Simulation summary

Crystal & Symmetry & Case & Theory & Remark & Result & lab value \\
\hline
vacancy-ordered double perovskite SnCs$_2$Cl$_6$ & - & (111)-oriented surface, t$_{film}$ = 11.9 Å & r2SCAN meta-GGA & - & ionization potential (IP) 7.12 eV & - \\
fcc Cu & - & - & DFT (PBE) & - & near-Fermi-level density of states (DOS, window half-width ≈ 0.4 eV) 0.295 states/eV per atom & - \\
W2Se3S & Cm & - & PBE+D3(BJ) & - & a-axis lattice constant 25.90 Å; b lattice parameter 3.246 Å; c-axis length 5.617 Å; theoretical density 9.170 g/cc; mean nearest-neighbor separation 2.470 Å; conventional unit-cell parameter β 102.4 deg & - \\
ε-TaN & P$\bar{6}$2m & - & DFT (PBEsol) & - & a-axis lattice constant 5.177 Å; c-axis length 2.893 Å; theoretical density 14.46 g/cc; mean nearest-neighbor separation 2.074 Å; minimum distance between any two atoms 2.036 Å & a = 5.185, c = 2.908 Å (ε, hexagonal, powder, Debye-Scherrer X-ray diffraction), density 14.1 g/cm³ (hexagonal, directly measured, not X-ray density) \\
TiWV2Ge8 & C222 & - & r2SCAN meta-GGA & - & average volume per atom 15.1 Å³ per atom & - \\
ordered AlP$_{0.75}$As$_{0.25}$ & R3m & - & DFT-LDA & doubtful: it includes the strain energy of another functional's geometry & ΔE$_f$ -0.59 eV/atom & - \\
CuAl2-type NiZr$_2$ & - & (101)-oriented surface, t$_{film}$ = 8.2 Å & r2SCAN meta-GGA & - & WF 3.50 eV & - \\
Nb$_2$Mo$_2$HfC$_5$ & Imm2 & - & DFT (PBEsol) & doubtful: it includes the strain energy of another functional's geometry & ΔE$_f$ -0.42 eV/atom & - \\
HfMgO$_3$ & R$\bar{3}$ & - & MACE-MPA-0 (machine-learned potential) & - & ΔE$_f$ -3.33 eV/atom & - \\
CrB-type CaSi & Cmcm & (001)-oriented surface, t$_{film}$ = 5.8 Å & DFT (PBEsol) & - & mean nearest-neighbor separation 2.720 Å; film thickness t from the outermost nuclear positions 4.123 Å; minimum distance between any two atoms 2.362 Å & - \\
Sc$_4$O$_3$Se$_2$S & C2 & (100)-oriented surface, t$_{film}$ = 8.8 Å & r2SCAN+D3(BJ) & doubtful: the cells may differ in a second way, such as a distortion that only some of them made, so their differences needn't come from the stated change & electron affinity 4.36 eV & - \\
MoCr2Ge6 & C222 & (001) surface, 20.0 Å film & DFT (PBEsol) & doubtful & WF 4.50 eV & - \\
ZrHf$_2$N$_4$ & Fd$\bar{3}$m & - & DFT (PBEsol) & - & directionally averaged hole effective mass (harmonic mean) 0.597 m_e; energy of mixing ΔE$_{mix}$ (reference states: Hf$_3$N$_4$ and Zr$_3$N$_4$, both in space group Fd$\bar{3}$m) -14.68 meV per atom & - \\
PtPdSi & P$\bar{6}$2m & - & LAK & doubtful & near-Fermi-level density of states (DOS, window half-width ≈ 0.4 eV) 0.176 states/eV per atom & - \\
GaInAsSb & P3m1 & - & DFT (PBEsol) & - & average volume per atom 28.3 Å³ per atom & - \\
InNbO4 & P2/c & W substituting for Nb, 1 in 4 & B3LYP & - & computed largest gap near E$_F$ 3.218 eV; computed energy gap between occupied and unoccupied states 1.553 eV; total spin magnetic moment of the cell 1 μ_B; largest on-site spin moment 0.796 μ_B & - \\
BiSb$_3$Se$_2$Te$_4$ & Pm & two-dimensional (2D) nanosheet, 2 monolayers & PBE+D3(BJ) & - & mean nearest-neighbor separation 2.946 Å; distance between the outermost atomic planes 17.18 Å; average interlayer spacing 9.845 Å & - \\
AsP & - & (11$\bar{2}$0)-cut slab, t ≈ 9 Å, outermost As atoms replaced with Ge & DFT (PBE) & - & WF 4.89 eV & - \\
SiC & P$\bar{6}$m2 & two-dimensional (2D) nanosheet, 1 layer thick & r2SCAN meta-GGA & - & electron affinity 2.27 eV & SiC (phase not stated): electron affinity 4 eV \\
PdTiSi$_2$ & Pmn2$_1$ & - & DFT (PBE) & - & near-Fermi-level density of states (DOS, window half-width ≈ 0.2 eV) 0.436 states/eV per atom & - \\
MoWN & I4$_1$md & - & DFT (PBEsol) & - & average volume per atom 11.9 Å³ per atom & - \\
low quartz (SiO$_2$) & - & (0001)-oriented surface, t$_{film}$ = 5.5 Å & DFT (PBE) & - & electron affinity 4.86 eV & SiO2 (amorphous): electron affinity 0.9 eV (298 K) \\
In3GaSe2S2 & P3m1 & Ge substituting for In (next to 1 Ga and 3 S), 16.7% Ge & r2SCAN+D3(BJ) & doubtful & total spin magnetic moment of the cell 0.312 μ_B; largest on-site spin moment 0.072 μ_B & - \\
rock-salt CaO & Fm$\bar{3}$m & (110)-oriented surface, t$_{film}$ = 10.2 Å & PBE+D3(BJ) & doubtful: it includes the strain energy of another functional's geometry & surface energy 1.82 J/m² & CaO (Fm-3m): mean surface energy 1.31 J/m² (heat of solution) \\